DFT results

HSE06 on r2SCAN+rVV10 geometries gives hexagonal wurtzite GaN ((0001) film strained biaxially by -2%, single-domain switching through the nonpolar layered hexagonal structure) a calculated band gap (at the transition state) of 3.77 eV.
r²SCAN gives (Be, Ti)-codoped w-GaN with Be on 4.17% and Ti on 4.17% of cation sites (zero external stress, random alloy modelled by one Ga₄₄Be₂Ti₂N₄₈ SQS) (remark: the same calculation in HSE06 missed its lab check) a calculated band gap (counting any defect levels) of 2.54 eV.
HSE predicts that P21/c HfO₂ with 3.12% of the cations replaced by Mg, charge-balanced by O vacancies at 1.56% site concentration (zero external stress, random alloy modelled by one Hf₃₁MgO₆₃ SQS) (remark: not checked against measurements) has a calculated band gap (counting any defect levels) of 5.66 eV.
HSE06 on r2SCAN+rVV10 geometries predicts that HfO₂ (polar orthorhombic, No. 29) doped with Ta on 12.5% of cation sites and N on 6.25% of anion sites (zero stress, one Hf₂₈Ta₄O₆₀N₄ SQS supercell, best unconstrained minimum-energy path found for switching 32 f.u.) has a calculated band gap (at the transition state) of 4.46 eV.
GGA-PBEsol predicts that wurtzite-structure AlN with 16.7% of its cation sites occupied by B ((0001) film, 0% epitaxial strain, one Al₄₀B₈N₄₈ SQS supercell) (remark: the same calculation in HSE06 missed its lab check) has a calculated band gap (counting any defect levels) of 4.23 eV.
DFT-LDA gives polar orthorhombic (Pca21) ZrO2 with Mg on 3.12% of the cation sites and compensating vacancies on 1.56% of the O sites ((001) film at +3% biaxial strain, one quasi-random Zr31MgO63 cell) (remark: not checked against measurements) a calculated band gap (counting any defect levels) of 3.53 eV.
DFT-LDA gives P21/c HfO₂ with 6.25% of the cations replaced by Y, charge-balanced by O vacancies at 1.56% site concentration (on a (001) polar-phase template at -1% epitaxial strain, in its own energetically favored orientation, one Hf₃₀Y₂O₆₃ quasirandom configuration) (remark: not checked against measurements) a calculated band gap (counting any defect levels) of 3.53 eV.
HSE06 on r2SCAN+rVV10 geometries gives wurtzite ZnO with Mg on 16.7% of the cation sites ((0001) film at 0% biaxial strain, one quasi-random Zn40Mg8O48 cell, uniform polarization reversal through the layered hexagonal structure) a calculated band gap (at the transition state) of 3.30 eV.
HSE06 on r2SCAN+rVV10 geometries gives polar orthorhombic (Pca21) Hf0.5Zr0.5O2 with Gd on 6.25% of the cation sites and compensating vacancies on 1.56% of the O sites ((001) film at +1% biaxial strain, one quasi-random Hf15Zr15Gd2O63 cell, uniform polarization reversal with the polar and spacer layers swapping roles) (remark: 4f levels left out) a calculated band gap (at the transition state) of 4.91 eV.
HSE06 on r2SCAN+rVV10 geometries predicts that α-PbO₂-phase TiO₂ with 1 V on the Ti sublattice and 1 N on the O sublattice per 8-f.u. supercell (minimum-energy configuration among those examined, symmetry P1, at zero applied stress) (remark: not checked against measurements; the α-PbO2-type cell's phonons weren't tested) has a calculated band gap of 3.55 eV.
HSE06 on r2SCAN+rVV10 geometries gives polar orthorhombic (Pca21) Hf0.5Zr0.5O2 with Ga on 6.25% of the cation sites and compensating vacancies on 1.56% of the O sites (clamped to the polar phase's (001) plane at +3% biaxial strain, in its own lowest orientation, one quasi-random Hf15Zr15Ga2O63 cell) (remark: not checked against measurements) a calculated band gap (counting any defect levels) of 5.07 eV.
HSE predicts that (Li, Ga)-codoped w-ZnO with Li on 25% and Ga on 25% of cation sites (zero external stress, random alloy modelled by one Zn₂₄Li₁₂Ga₁₂O₄₈ SQS) (remark: this method missed its lab check) has a calculated band gap (counting any defect levels) of 2.26 eV.
HSE06 on r2SCAN+rVV10 geometries gives rock salt AlN with Mg on 16.7% of the cation sites and Zr on 16.7% of the cation sites (stress-free, one quasi-random Al32Mg8Zr8N48 cell) (remark: this method missed its lab check) a calculated band gap (counting any defect levels) of 2.65 eV.
HSE06 on r2SCAN+rVV10 geometries gives layered hexagonal (held flat) Al0.75Sc0.25N with Zn on 8.33% of the cation sites and Si on 8.33% of the cation sites (stress-free, one quasi-random Al28Sc12Si4Zn4N48 cell) (remark: this method missed its lab check) a calculated band gap (counting any defect levels) of 2.99 eV.
DD-PBE0 on r2SCAN+rVV10 geometries gives perovskite LaAlO3 ((001) film at +2% biaxial strain, space group Imma) (remark: not checked against measurements) a calculated band gap of 5.29 eV.
HSE gives Si/Sn co-doped tetragonal ZrO₂ (P42/nmc) with 6.25% Si and 6.25% Sn on the cation sites (zero external stress, random alloy modelled by one Zr₂₈Si₂Sn₂O₆₄ SQS) (remark: not checked against measurements; the tetragonal cell is distorted, and is tetragonal only on average) a calculated band gap (counting any defect levels) of 5.31 eV.